crystal  symmetry  method  compression modulus [GPa]
Mg2VRh5B2  P4/mbm  r2SCAN+rVV10  214
BeGa2O4  P21/m  r²SCAN  161